Computed values

## ScInSi2O7 [C2], Cd substituting for In, 1 in 4
r2SCAN+D3(BJ)-ATM results
total spin magnetic moment of the cell: 1 μB
largest single-site spin moment (m_max): 0.141 μB

## Ti2N2O [No. 9], carbon on the nitrogen site (site 1 of 2), x_C = 8.33%
PBEsol results
total spin magnetic moment of the cell: 0.999 μB
largest single-site spin moment (m_max): 0.255 μB

## Mg4CdZnO6 (magnesium cadmium zinc oxide) [No. 10], neutral magnesium vacancy defect (site 2 of 2), 24-atom simulation cell
LDA results
total spin magnetic moment of the cell: 1.997 μB
largest single-site spin moment (m_max): 0.241 μB

## gaspéite (NiCO3), gold on the nickel site, substituted fraction x = 1/8
PBEsol results
total spin magnetic moment of the cell: 1.002 μB
largest single-site spin moment (m_max): 1.520 μB